First-principles data

## MgZn$_2$O$_3$ (R3, rhombohedral), (0001) in-plane biaxial strain of +2.4%, no out-of-plane cell relaxation
PBEsol results
electron effective mass: 0.21 mₑ

## SrGa$_2$TiO$_6$ (R32, rhombohedral)
PBEsol results
electron effective mass: 1.10 mₑ

## ordered In$_{0.5}$Ga$_{0.5}$S, two-dimensional structure, biaxially strained in plane by -1%
PBEsol results
electron effective mass: 0.22 mₑ

## NbSe$_2$Br$_2$ (C2/m, monoclinic), under biaxial strain of +1.2% in the (001) plane
LDA results
electron effective mass: 0.53 mₑ

## yttrium indate (R32, rhombohedral)
vdW-DF-cx results
electron effective mass: 0.32 mₑ

## TiSiC$_2$ (P6$_3$mc, hexagonal)
PBE results
electron effective mass: 0.67 mₑ

## Sr$_2$GaVO$_6$ (Fm$\bar{3}$m, cubic)
PBEsol results
electron effective mass: 1.54 mₑ

## magnesium monoxide (P4$_2$/mnm, tetragonal), +1% axial strain in the [001] direction
PBEsol results
electron effective mass: 0.35 mₑ

## InBN2 (P-62m)
LDA results
electron effective mass: 0.24 mₑ

## ordered Sc$_{0.5}$In$_{0.5}$N (P4/mmm, tetragonal)
PBE results
electron effective mass: 0.12 mₑ

## ordered SrZr$_{0.5}$Ti$_{0.5}$O$_3$ (P4/mmm, tetragonal)
r2SCAN results
remark: doubtful
electron effective mass: 0.73 mₑ

## ordered Hf$_{0.25}$Zr$_{0.75}$S$_2$ (P$\bar{4}$m2, tetragonal)
PBE results
electron effective mass: 0.18 mₑ

## Ge3Si3N8 (Cc), +1% biaxial strain in the (100) plane
r2SCAN+D3(BJ)-ATM results
electron effective mass: 0.36 mₑ

## 8H-zinc monosulfide, under biaxial strain of -0.8% in the (0001) plane
r2SCAN results
electron effective mass: 0.20 mₑ
measured: unstrained ZnS (hexagonal (C6v)): electron mass 0.28 m_e (single crystal)

## Sc$_2$AlN$_3$ (P$\bar{3}$m1, trigonal), +1.2% axial strain in the [0001] direction
PBE results
electron effective mass: 0.32 mₑ

## aluminum orthotantalate (C2/c, monoclinic)
PBEsol results
electron effective mass: 2.70 mₑ

## SnSSe, two-dimensional structure, biaxially strained in plane by +1.5%
r2SCAN+D3(BJ) results
electron effective mass: 0.35 mₑ

## ordered CdSe$_{0.25}$Te$_{0.75}$ (P$\bar{4}$m2, tetragonal)
PBE results
electron effective mass: 0.05 mₑ

## NaMgBO3 (C2/c)
GLLB-SC results
electron effective mass: 0.52 mₑ

## Li3Ag2F5 (Immm), -1.6% biaxial strain in the (001) plane
r2SCAN results
electron effective mass: 0.96 mₑ

## zirconium orthogermanate (Pmn2$_1$, orthorhombic), under biaxial strain of +1.5% in the (100) plane
r2SCAN results
electron effective mass: 0.40 mₑ

## LuVS$_4$ (I4$_1$/amd, tetragonal)
rSCAN results
electron effective mass: 0.60 mₑ

## ordered Sn$_{0.5}$Si$_{0.5}$O$_2$ (P2, monoclinic)
r2SCAN results
electron effective mass: 0.57 mₑ

## LaScAl$_2$O$_6$ (P4/mmm, tetragonal), at the lattice parameters of LaYAl$_2$O$_6$
PBE results
electron effective mass: 0.85 mₑ

## ordered Cd$_{0.5}$Zn$_{0.5}$Te (P$\bar{4}$m2, tetragonal)
PBE results
electron effective mass: 0.06 mₑ

## hexagonal tungstia (P6/mmm, hexagonal), +3% axial strain in the [1$\bar{1}$00] direction
RPBE results
electron effective mass: 0.25 mₑ
measured: unstrained WO3 (P21/c): electron mass 0.9 m_e (298 K, approximate value)

## hafnium(IV) silicate (P2, monoclinic)
AM05 results
electron effective mass: 1.93 mₑ

## KYInTaO$_6$ (P4mm, tetragonal), at the lattice parameters of KYBiTaO$_6$
PBE+D3(BJ) results
electron effective mass: 0.36 mₑ

## ZrGeSiS$_6$ (P2, monoclinic)
PBE results
electron effective mass: 1.07 mₑ

## ordered W$_{0.5}$Mo$_{0.5}$O$_3$ (P4cc, tetragonal), under biaxial strain of -0.75% in the (001) plane
LDA results
remark: doubtful
electron effective mass: 0.23 mₑ

## Ti$_3$SiO$_8$ (C2/m, monoclinic), under biaxial strain of +1.6% in the (001) plane
GFN1-xTB (tight binding) results
remark: doubtful
electron effective mass: 1.71 mₑ

## mullite-type Bi$_2$Al$_4$O$_9$, (001) in-plane biaxial strain of +2%, no out-of-plane cell relaxation
PBE results
electron effective mass: 0.59 mₑ